Task: estimate the harmonic transition-state theory on r2SCAN+rVV10//rev-vdW-DF2 result for CH$_3$C(CH$_2$)CH$_2$* → TMM* + H* on the Ru(10$\bar{1}$1) surface (tmm: trimethylenemethane) (remark: the same calculation in rev-vdW-DF2 missed its lab check on barriers).
Answer: log10 of the forward rate constant in s⁻¹ (200 °C) 8.5, log10 of the forward rate constant in s⁻¹ (300 °C) 9.2, log10 of the forward rate constant in s⁻¹ (400 °C) 9.7 and log10 of the backward rate constant in s⁻¹ (300 °C, per site at unit coverages) 5.2

Task: estimate the harmonic transition-state theory on optB88-vdW//rev-vdW-DF2 result for the reaction AlH(N(CH3)2)* → Al(N(CH3)2)* + H* on Al-terminated RuAl(100) (remark: the same calculation in rev-vdW-DF2 missed its lab check on barriers).
Answer: log10 of the forward rate constant in s⁻¹ (200 °C) 4.5, log10 of the forward rate constant in s⁻¹ (300 °C) 6.1, log10 of the forward rate constant in s⁻¹ (400 °C) 7.1 and log10 of the backward rate constant in s⁻¹ (300 °C, per site at unit coverages) 10.3

Q: What does harmonic transition-state theory on RPBE//rev-vdW-DF2 give for the reaction HN(CH3)2* → N(CH3)2* + H* on Ni/Si-terminated NiSi(111)?
A: The log10 of the forward rate constant in s⁻¹ (200 °C) is 5.9, the log10 of the forward rate constant in s⁻¹ (300 °C) is 7.1, the log10 of the forward rate constant in s⁻¹ (400 °C) is 8.0, the log10 of the backward rate constant in s⁻¹ (300 °C, per site at unit coverages) is 1.9 and the log10 of the reaction probability per collision from the gas (300 °C) is -4.6.

Task: estimate the harmonic transition-state theory on r2SCAN+rVV10//rev-vdW-DF2 result for bond cleavage in MoO$_2$* forming MoO* + O* on Si-terminated tetragonal MoSi$_2$(112) after preadsorption of 12.1 O atoms nm⁻² (1.24 nm² cell) (remark: the same calculation in rev-vdW-DF2 missed its lab check on clean surfaces' barriers; the surface itself rearranges; the layer rearranges into a higher form than its reference, and a lower one may exist; the layer has a lower arrangement that the search missed; may include a further rebuilding of the surface).
Answer: log10 of the forward rate constant in s⁻¹ (200 °C) 1.3, log10 of the forward rate constant in s⁻¹ (300 °C) 3.3 and log10 of the forward rate constant in s⁻¹ (400 °C) 4.7

Q: What does harmonic transition-state theory on r2SCAN+rVV10//rev-vdW-DF2 give for Mo(HCl)(NH)Cl* → Mo(NH)Cl* + HCl* on the Mo/N-terminated β-Mo$_2$N(001) surface (remark: the same calculation in rev-vdW-DF2 missed its lab check on barriers; only an estimate, as no saddle converged)?
A: The log10 of the forward rate constant in s⁻¹ (200 °C) is 12.6, the log10 of the forward rate constant in s⁻¹ (300 °C) is 12.6, the log10 of the forward rate constant in s⁻¹ (400 °C) is 12.6 and the log10 of the backward rate constant in s⁻¹ (300 °C, per site at unit coverages) is 11.4.

Q: What does harmonic transition-state theory on rev-vdW-DF2 give for the elementary step CHCCHCO* + * → CHCCHC* + O* on Rh(111) (remark: this method missed its lab check on barriers)?
A: The log10 of the forward rate constant in s⁻¹ (200 °C) is -4.5, the log10 of the forward rate constant in s⁻¹ (300 °C) is -1.5, the log10 of the forward rate constant in s⁻¹ (400 °C) is 0.7, the log10 of the backward rate constant in s⁻¹ (300 °C, per site at unit coverages) is -0.3 and the log10 of the reaction probability per collision from the gas (300 °C) is 0.0.

Q: What does harmonic transition-state theory on optB88-vdW//rev-vdW-DF2 give for the reaction C2H6* → 2 CH3* on Mo(111) (remark: the same calculation in rev-vdW-DF2 missed its lab check on barriers)?
A: The log10 of the forward rate constant in s⁻¹ (200 °C) is -5.4, the log10 of the forward rate constant in s⁻¹ (300 °C) is -2.2, the log10 of the forward rate constant in s⁻¹ (400 °C) is 0.0, the log10 of the backward rate constant in s⁻¹ (300 °C, per site at unit coverages) is -5.4 and the log10 of the reaction probability per collision from the gas (300 °C) is -13.9.

Task: estimate the harmonic transition-state theory on rev-vdW-DF2 result for Ir(CH$_2$CHCH$_2$)(CO)$_3$* + O* -> Ir(CH$_2$CHCH$_2$)(CO)$_2$* + CO$_2$* on Ir (211) (remark: this method missed its lab check on barriers; a lower path, on which other bonds change too, may exist; the barrier may be far too high, as the path may not begin at the reactant's lowest pose; only an estimate, as no saddle converged).
Answer: log10 of the forward rate constant in s⁻¹ (200 °C, per site at unit coverages) -6.0, log10 of the forward rate constant in s⁻¹ (300 °C, per site at unit coverages) -2.7, log10 of the forward rate constant in s⁻¹ (400 °C, per site at unit coverages) -0.4 and log10 of the backward rate constant in s⁻¹ (300 °C, per site at unit coverages) -13.7

Task: estimate the harmonic transition-state theory on RPBE//rev-vdW-DF2 result for the surface reaction COH* → CO* + H* on the Al-terminated γ-TiAl(110) surface.
Answer: log10 of the forward rate constant in s⁻¹ (200 °C) 6.2, log10 of the forward rate constant in s⁻¹ (300 °C) 7.4, log10 of the forward rate constant in s⁻¹ (400 °C) 8.3 and log10 of the backward rate constant in s⁻¹ (300 °C, per site at unit coverages) -0.4

Task: estimate the harmonic transition-state theory on optB88-vdW//rev-vdW-DF2 result for the reaction star-C4* → CCC* + C* on Al/Co-terminated CoAl(110) (star-C4: three bare carbon atoms around a fourth) (remark: the same calculation in rev-vdW-DF2 missed its lab check on barriers; the program warned about an electronic state).
Answer: log10 of the forward rate constant in s⁻¹ (200 °C) 7.3, log10 of the forward rate constant in s⁻¹ (300 °C) 8.3, log10 of the forward rate constant in s⁻¹ (400 °C) 9.1 and log10 of the backward rate constant in s⁻¹ (300 °C, per site at unit coverages) -3.1

Q: What does harmonic transition-state theory on optB88-vdW//rev-vdW-DF2 give for the elementary step CH$_3$NC(CH$_3$)NCH* + * → CH$_3$NC(CH$_3$)NC* + H* on Cu(111) (remark: the same calculation in rev-vdW-DF2 missed its lab check on barriers)?
A: The log10 of the forward rate constant in s⁻¹ (200 °C) is 4.5, the log10 of the forward rate constant in s⁻¹ (300 °C) is 6.1, the log10 of the forward rate constant in s⁻¹ (400 °C) is 7.3 and the log10 of the backward rate constant in s⁻¹ (300 °C, per site at unit coverages) is 6.5.

Q: What does harmonic transition-state theory on rev-vdW-DF2 give for the reaction Ni(CH3N(CH3)CH2C(CH3)O)* → Ni* + CH3N(CH3)CH2C(CH3)O* on Al/Ni-terminated NiAl(110) (remark: this method missed its lab check on barriers)?
A: The log10 of the forward rate constant in s⁻¹ (200 °C) is 1.2, the log10 of the forward rate constant in s⁻¹ (300 °C) is 3.0, the log10 of the forward rate constant in s⁻¹ (400 °C) is 4.2 and the log10 of the backward rate constant in s⁻¹ (300 °C, per site at unit coverages) is 6.9.